Sn$_3$HfO$_8$ in I$\bar{4}$2m
functional: BEEF-vdW
remark: doubtful: the cell and its end members may not have kept one structure
energy of mixing from HfO2 and SnO2 in the P42/nmc structure: -8.745 meV/atom